Calculated properties

Compound & Space group & System & Theory & Remark & ⁹¹Zr anisotropic hyperfine coupling constant b (A∥ = a + 2b) [MHz] \\
\hline
monoclinic ZrO2 & P21/c & C on O's site next to a vacancy of O, charge -1, spin 1/2, on the O site with 4 Zr at a mean 2.21 Å and the O site with 3 Zr at a mean 2.09 Å, about C1 symmetry, nucleus: Zr with 6 O at 2.04 to 2.28 Å, with the most spin & DFT-HSE06 & hardly checked against measurements for such a metal; the orbital term is left out, and may be large; the isotropic part lacks core polarization & -15.4 \\
ordered Hf$_{0.5}$Zr$_{0.5}$O$_2$ & #7 & V$_{\mathrm{O}}$ defect, polar orthorhombic phase, Hf and Zr in alternate (001) planes, charge -1, spin 1/2, on the O site with 2 Hf and 2 Zr at a mean 2.19 Å, about C1 symmetry, nucleus: Zr with 6 O at 2.10 to 2.42 Å, with the most spin & DFT-HSE06 & hardly checked against measurements for such a metal; the orbital term is left out, and may be large; the isotropic part lacks core polarization & 7.42 \\